First-principles data

When FrAsCl₆ in C2/c is calculated with r²SCAN+rVV10 shifted to the HSE06 gap, the refractive index extrapolated to infinite wavelength is 1.87, the high-frequency dielectric constant ε∞ is 3.51, the index of refraction at 589 nm is 1.95, the birefringence Δn at long wavelengths is 0.013, the double refraction for 589 nm light is 0.025 and the direct-transition absorption onset at α = 1 × 10⁴ cm⁻¹ is 2.77 eV. We ran r²SCAN+U shifted to the HSE06 gap on TiNbO₄ in C2/m and found that its refractive index extrapolated to infinite wavelength is 2.33, its high-frequency dielectric constant ε∞ is 5.45, its index of refraction at 589 nm is 2.56, its birefringence Δn at long wavelengths is 0.199, its double refraction for 589 nm light is 0.737 and its direct-transition absorption onset at α = 1 × 10⁴ cm⁻¹ is 1.57 eV. When Cs₆Au₂HCl₃ in C2/m is calculated with r²SCAN+rVV10 shifted to the HSE06 gap, the refractive index extrapolated to infinite wavelength is 1.77, the high-frequency dielectric constant ε∞ is 3.12, the index of refraction at 589 nm is 1.83, the birefringence Δn at long wavelengths is 0.008, the double refraction for 589 nm light is 0.014 and the Abbe number Vd is 17. When Sr₃Al₂P₄ in C2/c is calculated with r²SCAN shifted to the HSE06 gap, the refractive index extrapolated to infinite wavelength is 2.70, the high-frequency dielectric constant ε∞ is 7.31, the index of refraction at 589 nm is 3.03, the birefringence Δn at long wavelengths is 0.104, the double refraction for 589 nm light is 0.132 and the direct-transition absorption onset at α = 1 × 10⁴ cm⁻¹ is 2.56 eV. When Li₃MnRhO₆ in C2 is calculated with r²SCAN+U shifted to the HSE06 gap, the refractive index extrapolated to infinite wavelength is 2.77, the high-frequency dielectric constant ε∞ is 7.69, the index of refraction at 589 nm is 1.87, the birefringence Δn at long wavelengths is 0.542, the double refraction for 589 nm light is 0.587 and the direct-transition absorption onset at α = 1 × 10⁴ cm⁻¹ is 1.50 eV. We ran r²SCAN+U shifted to the HSE06 gap on Na₅Mo₂F₁₃ in C2/m and found that its refractive index extrapolated to infinite wavelength is 1.52, its high-frequency dielectric constant ε∞ is 2.30, its index of refraction at 589 nm is 1.53, its birefringence Δn at long wavelengths is 0.009, its double refraction for 589 nm light is 0.012 and its Abbe number Vd is 49. We ran r²SCAN+rVV10 shifted to the HSE06 gap on CsMgScI₆ in P312 and found that its refractive index extrapolated to infinite wavelength is 1.91, its high-frequency dielectric constant ε∞ is 3.65, its index of refraction at 589 nm is 1.99, its birefringence Δn at long wavelengths is 0.031, its double refraction for 589 nm light is 0.046 and its Abbe number Vd is 15. We ran r²SCAN shifted to the HSE06 gap+SOC on BiAsO₃ in P2₁/c and found that its refractive index extrapolated to infinite wavelength is 2.25, its high-frequency dielectric constant ε∞ is 5.08, its index of refraction at 589 nm is 2.38, its birefringence Δn at long wavelengths is 0.075, its double refraction for 589 nm light is 0.092 and its Abbe number Vd is 12. When silicon pyrophosphate in P6₃/m is calculated with r²SCAN shifted to the HSE06 gap, the refractive index extrapolated to infinite wavelength is 1.57, the high-frequency dielectric constant ε∞ is 2.47, the index of refraction at 589 nm is 1.58, the birefringence Δn at long wavelengths is 0.017, the double refraction for 589 nm light is 0.017 and the Abbe number Vd is 95. We ran r²SCAN+rVV10 shifted to the HSE06 gap on CsTlGeBr₄ in I4mm and found that its refractive index extrapolated to infinite wavelength is 2.31, its high-frequency dielectric constant ε∞ is 5.35, its index of refraction at 589 nm is 2.43, its birefringence Δn at long wavelengths is 0.276, its double refraction for 589 nm light is 0.294 and its direct-transition absorption onset at α = 1 × 10⁴ cm⁻¹ is 1.65 eV. We ran r²SCAN shifted to the HSE06 gap on Cd₄Al₆PoO₁₂ in I4̄3m and found that its refractive index extrapolated to infinite wavelength is 1.85, its high-frequency dielectric constant ε∞ is 3.42, its index of refraction at 589 nm is 1.91, its Abbe number Vd is 16, its direct-transition absorption onset at α = 1 × 10⁴ cm⁻¹ is 3.35 eV and its theoretical absorption onset energy minus bandgap is 0.03 eV. Experiment gives GaTe (C2/m) an electronic permittivity of 6.2. We ran r²SCAN+rVV10 shifted to the HSE06 gap on gallium(II) telluride in R3m and found that its refractive index extrapolated to infinite wavelength is 2.98, its high-frequency dielectric constant ε∞ is 8.88, its index of refraction at 589 nm is 3.36, its birefringence Δn at long wavelengths is 0.117, its double refraction for 589 nm light is 0.135 and its direct-transition absorption onset at α = 1 × 10⁴ cm⁻¹ is 1.97 eV. We ran r²SCAN+rVV10 shifted to the HSE06 gap on CsRbTl₂Cl₈ in I4̄ and found that its refractive index extrapolated to infinite wavelength is 1.74, its high-frequency dielectric constant ε∞ is 3.03, its index of refraction at 589 nm is 1.79, its birefringence Δn at long wavelengths is 0.017, its double refraction for 589 nm light is 0.018 and its Abbe number Vd is 21. When C24H16FeN10Se2 in P-1 is calculated with r²SCAN+rVV10 shifted to the HSE06 gap, the refractive index extrapolated to infinite wavelength is 2.00, the high-frequency dielectric constant ε∞ is 4.02, the index of refraction at 589 nm is 2.14, the birefringence Δn at long wavelengths is 0.354, the double refraction for 589 nm light is 0.467 and the direct-transition absorption onset at α = 1 × 10⁴ cm⁻¹ is 2.54 eV. We ran r²SCAN+rVV10 shifted to the HSE06 gap on C₂₀H₁₆Cu₂N₄O₂₁V₈ in P1̄ and found that its refractive index extrapolated to infinite wavelength is 2.04, its high-frequency dielectric constant ε∞ is 4.17, its index of refraction at 589 nm is 2.36, its birefringence Δn at long wavelengths is 0.268, its double refraction for 589 nm light is 0.898 and its direct-transition absorption onset at α = 1 × 10⁴ cm⁻¹ is 2.02 eV. We ran r²SCAN shifted to the HSE06 gap on ZnBeS₂ in P4̄m2 and found that its refractive index extrapolated to infinite wavelength is 2.27, its high-frequency dielectric constant ε∞ is 5.14, its index of refraction at 589 nm is 2.34, its birefringence Δn at long wavelengths is 0.027, its double refraction for 589 nm light is 0.030 and its Abbe number Vd is 26. When hafnium(IV) sulfate in Pnma is calculated with r²SCAN shifted to the HSE06 gap, the refractive index extrapolated to infinite wavelength is 1.75, the high-frequency dielectric constant ε∞ is 3.08, the index of refraction at 589 nm is 1.77, the birefringence Δn at long wavelengths is 0.015, the double refraction for 589 nm light is 0.017 and the Abbe number Vd is 57. We ran r²SCAN+rVV10 shifted to the HSE06 gap on C₁₉H₁₇ClO in P2₁ and found that its refractive index extrapolated to infinite wavelength is 1.82, its high-frequency dielectric constant ε∞ is 3.30, its index of refraction at 589 nm is 1.88, its birefringence Δn at long wavelengths is 0.104, its double refraction for 589 nm light is 0.129 and its Abbe number Vd is 17. We ran r²SCAN shifted to the HSE06 gap on SnB4O7 in Pmn21 and found that its refractive index extrapolated to infinite wavelength is 1.91, its high-frequency dielectric constant ε∞ is 3.65, its index of refraction at 589 nm is 1.94, its birefringence Δn at long wavelengths is 0.028, its double refraction for 589 nm light is 0.033 and its Abbe number Vd is 41. When FrV2SbO8 in P-3 is calculated with r²SCAN shifted to the HSE06 gap, the refractive index extrapolated to infinite wavelength is 1.84, the high-frequency dielectric constant ε∞ is 3.38, the index of refraction at 589 nm is 1.88, the birefringence Δn at long wavelengths is 0.084, the double refraction for 589 nm light is 0.090 and the Abbe number Vd is 28. When NiPaIrO6 in P42nm is calculated with r²SCAN+U shifted to the HSE06 gap, the refractive index extrapolated to infinite wavelength is 2.62, the high-frequency dielectric constant ε∞ is 6.88, the index of refraction at 589 nm is 3.03, the birefringence Δn at long wavelengths is 0.017, the double refraction for 589 nm light is 0.015 and the direct-transition absorption onset at α = 1 × 10⁴ cm⁻¹ is 1.67 eV. When Y₃AmV₄O₁₆ in C222 is calculated with r²SCAN shifted to the HSE06 gap, the refractive index extrapolated to infinite wavelength is 1.98, the high-frequency dielectric constant ε∞ is 3.93, the index of refraction at 589 nm is 2.03, the birefringence Δn at long wavelengths is 0.151, the double refraction for 589 nm light is 0.162 and the Abbe number Vd is 31. We ran r²SCAN shifted to the HSE06 gap on Na₆CeO₅ in I4mm and found that its refractive index extrapolated to infinite wavelength is 1.74, its high-frequency dielectric constant ε∞ is 3.03, its index of refraction at 589 nm is 1.78, its birefringence Δn at long wavelengths is 0.025, its double refraction for 589 nm light is 0.025 and its Abbe number Vd is 22. When Cs₂HgPb in Cmcm is calculated with r²SCAN shifted to the HSE06 gap+SOC, the refractive index extrapolated to infinite wavelength is 3.43, the high-frequency dielectric constant ε∞ is 11.8, the index of refraction at 589 nm is 2.69, the birefringence Δn at long wavelengths is 0.889, the double refraction for 589 nm light is 0.743 and the direct-transition absorption onset at α = 1 × 10⁴ cm⁻¹ is 0.85 eV.